Calculated properties

hexagonal Lu<sub>3</sub>Pt<sub>3</sub>AlSi<sub>2</sub> (P-62m, no. 189) by DFT (PBE) => net magnetic moment μ 0.00 μB per atom
Be11C4N2 (Amm2) by r²SCAN+rVV10 => net magnetic moment μ 0.00 μB per atom
Li7Pt (P-6m2) by r2SCAN meta-GGA => net magnetic moment μ 0.00 μB per atom
tetragonal Sr<sub>2</sub>NiMnO<sub>5</sub> (P4/mmm, no. 123) by r2SCAN meta-GGA => net magnetic moment μ 0.00 μB per atom